Computed values

NbCl5 adsorbed on bare Ge(100), with buckled dimers (p(2×2)), coverage 0.78 per nm², intact / r2SCAN+rVV10 (remark: partly dissociated, with a bond stretched by over 18%) / shortest bond from adsorbate Nb to surface Ge: 2.75 Å / shortest bond from adsorbate Cl to surface Ge: 2.33 Å / largest change in Nb-Cl bond length on adsorption: 0.492 Å